{"formula": "L21 FeCo2Ga", "case": "-1.6% (001) biaxial strain", "xc": "PBEsol+DMFT", "maximum PM-phase persistent d-shell moment [μ_B]": 2.558, "largest instantaneous d-shell magnetic moment [μ_B]": 2.769}
{"formula": "Fe7Al2", "sg": "P-3m1, no. 164", "case": "at 5 GPa", "xc": "PBEsol+DMFT", "maximum PM-phase persistent d-shell moment [μ_B]": 2.193, "largest instantaneous d-shell magnetic moment [μ_B]": 2.523}